amorphous Ga-Zn-O with Ga:Zn = 1:5, Zn atom (neighbours O at 1.92, 1.92 and 2.01 Å; nearest metal Zn at 2.53 Å; 2.18 Å from the defect) at an O vacancy (charge +1; the missing O was bonded to 5 Zn; nearest metals Zn at 2.2 Å, Zn at 2.2 Å, Zn at 2.3 Å, Zn at 2.4 Å and Zn at 2.7 Å) by HSE06 on r2SCAN geometries (remark: a learned potential made the glass; it may ionize in a larger cell; this form is never the stable one in HSE06) → s-channel spin population in the atom's projector augmented-wave sphere 0.037 electrons, atomic p spin population (PAW sphere) 0.042 electrons, d contribution to the atomic spin moment inside the PAW sphere 0.016 electrons
gas-phase dissociative ionization e⁻ + HfCl3(NEtMe) → HfCl3⁺ + NEtMe + 2 e⁻ by ωB97M-V//ωB97X-D3(BJ) (remark: not checked against measurements) → thermochemical threshold at 0 K 12.00 eV
an O vacancy in amorphous In-Ga-Zn oxide (In:Ga:Zn = 10:1:1) by HSE06 (remark: a learned potential made the glass; not checked against measurements; the RPA puts such levels lower in energy; some of its traps are shallow in r2SCAN, and may ionise in a larger cell) → standard deviation across samples of the thermodynamic (+2/0) transition level, each charge state at its most stable site 0.15 eV
free-standing (011) slab of polar orthorhombic (Pca21) Hf0.5Zr0.5O2 with 8 cation layers, polarization along the c axis, alternating Hf/Zr layers, OH⁻ added to the positive side and H⁺ to the negative side, 1 of each per 37 Å² surface cell by one-shot HSE06 on r2SCAN+rVV10 orbitals and geometries (remark: not checked against measurements; rough, as the bare film leaves this phase) → reaction energy relative to the bare film per pair of charges added to the surfaces, with uptake of H2O (negative if favorable) -0.778 eV
amorphous Ga-Zn oxide (Ga:Zn = 1:2), O atom (bonded to 1 Ga and 2 Zn; 2.72 Å from the defect) at an O vacancy holding one H (charge +1; as H on metal; the missing O was bonded to 2 Ga and 2 Zn; nearest metals Ga at 1.7 Å, Zn at 2.5 Å, Zn at 2.7 Å, Zn at 3.4 Å and Ga at 3.6 Å) by r2SCAN (remark: not checked against measurements; a learned potential made the glass; includes a lasting rearrangement of the glass; without the cell's charged background, about 0.2 eV higher per unit of positive charge; with the core hole its sign may differ) → initial-state O 1s binding energy relative to the average for oxygen in the defect-free film -0.52 eV, initial-state O 1s core-level shift (CLS) from the same atom's binding energy in the pristine structure 0.17 eV
monoclinic InAl7N8 in Cm, Co_i, ordered alloy by r2SCAN with HSE06 band edges (remark: a lower state may be missing; less sure for a partly filled d or f shell; the host's gap may be too narrow) → trap level Et − Ev (+2/+1) 1.61 eV, trap depth Ec − Et (+2/+1) 2.92 eV, trap level Et − Ev (+1/0) 3.62 eV, donor ionization energy (+1/0) 0.91 eV, acceptor ionization energy (0/-1) 4.21 eV, trap depth Ec − Et (0/-1) 0.32 eV
bond scission in Ta(NH2)(HF)F2* to give Ta(NH2)F2* and HF* on the N-terminated ε-TaN(10-11) slab by rev-vdW-DF2 (remark: this method missed its lab check; a reactant or product has no intact minimum) → forward barrier Ea,fwd, referenced to the adsorbed reactant 0.11 eV
bare TiN(100), ordered monolayer of the phosphonic acid C4H11O3P (R-PO(OH)2 → RPO3* + H2, R = butyl) by rev-vdW-DF2 (remark: not checked against measurements; a small difference, which magnifies errors) → grafting energy per additional molecule between grafting densities of 3.20 and 3.74 nm⁻² (negative = favourable) -0.7 eV, grafting energy per additional molecule between grafting densities of 3.74 and 4.48 nm⁻² (negative = favourable) -2.2 eV